Calculated properties

Calculations on the reaction N-H* + SiH3(NSi2H6) → N-SiH2(NSi2H6)* + H2 (first ligand exchange) on β-Si<sub>3</sub>N<sub>4</sub>(0001), surface coverage 6.0 NH<sub>2</sub> nm⁻² and 6.0 NH nm⁻² (cell cross-section 1.50 nm² parallel to the surface) with r2SCAN+rVV10 yield a Bader atomic charge Q(N) of the reacting atom in the transition-state structure of -1.87 e and a Bader atomic charge Q(Si) of the reacting atom in the transition-state structure of 3.01 e.